{"compound": "W₂MoReSe₈", "space_group": "P3m1", "system": "+2% strain applied along the [11̄00] axis", "method": "PBE+D3(BJ)", "magnetization M [μ_B/atom]": 0.0}
{"compound": "RbNaFeO₂", "space_group": "C2/c", "method": "DFT-r2SCAN", "magnetization M [μ_B/atom]": 0.0}
{"compound": "Cd₄CoO₅", "space_group": "C2/m", "method": "DFT-r2SCAN", "magnetization M [μ_B/atom]": 0.0}
{"compound": "MnFeNi2", "space_group": "P4/mmm", "system": "-2% biaxial strain in the (001) plane", "method": "RPBE", "magnetization M [μ_B/atom]": 0.0}
{"compound": "ZnVO3", "space_group": "Cmcm", "method": "DFT-PBEsol", "magnetization M [μ_B/atom]": 0.2}
{"compound": "MnFeNi6", "space_group": "P4/mmm", "system": "+1.6% uniaxial strain along [001]", "method": "DFT-PBE", "magnetization M [μ_B/atom]": 1.3}
{"compound": "Mn2Fe2CoNi3", "space_group": "P4mm", "system": "at 5 GPa", "method": "DFT-PBE", "remark": "doubtful", "magnetization M [μ_B/atom]": 0.2}
{"compound": "CrSBr", "system": "sheet, +1.2% uniaxial strain in its plane, at right angles to a shortest lattice vector", "method": "DFT-PBE", "magnetization M [μ_B/atom]": 1.0}
{"compound": "Y2TiCrO7", "space_group": "Cmc21", "method": "DFT-r2SCAN", "magnetization M [μ_B/atom]": 0.0}
{"compound": "CoRh", "space_group": "Cmcm", "method": "TPSS", "remark": "not the ground state", "magnetization M [μ_B/atom]": 1.3}
{"compound": "Cr2SiO4", "space_group": "Fddd", "method": "DFT (LDA)", "magnetization M [μ_B/atom]": 0.0}
{"compound": "CoMoS₂Se₂", "system": "two-dimensional crystal, uniaxial ΔL/L0 = +3% along the in-plane direction orthogonal to a shortest lattice vector", "method": "DFT-PBE", "magnetization M [μ_B/atom]": 0.2}
{"compound": "CrMnP2", "space_group": "P-3m1", "method": "DFT (LDA)", "magnetization M [μ_B/atom]": 0.3}
{"compound": "Sr₂RuSnO₆", "space_group": "Fm3̄m", "method": "PW91", "magnetization M [μ_B/atom]": 0.2}
{"compound": "CoNiAl₂", "space_group": "P2/m", "method": "DFT-PBEsol", "magnetization M [μ_B/atom]": 0.2}
{"compound": "Zr₂Ti₂CrN₅", "space_group": "Immm", "system": "+4.5% strain applied along the [100] axis", "method": "WC", "magnetization M [μ_B/atom]": 0.3}